- chalcopyrite ZnSnP<sub>2</sub> (space group I-42d), uniaxial [001] strain of +3%, laterally clamped: PBE+D3(BJ) theoretical E<sub>g</sub> (direct) 0.665 eV [expt.: unstrained ZnSnP2 (I-42d): band gap = 1.66 eV]
- CdBr<sub>2</sub>, ultrathin sheet: PBE theoretical E<sub>g</sub> (direct) 3.236 eV
- WMo3Te8 (space group Pmm2), +3% shear strain between [010] and [001]: HSE06@PBE theoretical E<sub>g</sub> (direct) 1.267 eV
- Tl<sub>3</sub>AsSe<sub>3</sub> (space group R3m): rSCAN theoretical E<sub>g</sub> (direct) 0.936 eV [expt.: band gap = 1.3 eV]
- Cu<sub>2</sub>WS<sub>2</sub>Se<sub>2</sub>, ultrathin sheet, biaxial in-plane strain ε = +1.6%: HSEsol theoretical E<sub>g</sub> (direct) 2.645 eV
- KI (space group Fm-3m), 1.5 GPa: HSE06@PBE theoretical E<sub>g</sub> (direct) 5.069 eV [expt.: KI (rock salt, Fm-3m) at ambient pressure: band gap = 6.34 eV (mostly low-temperature values)]
- Cd4ZnS3Se2 (space group R3m), +2.4% biaxial strain in the (0001) plane: r²SCAN theoretical E<sub>g</sub> (direct) 1.125 eV
- MgCdSn<sub>2</sub>O<sub>6</sub> (space group R3), under biaxial strain of -1% in the (0001) plane: r²SCAN theoretical E<sub>g</sub> (direct) 2.554 eV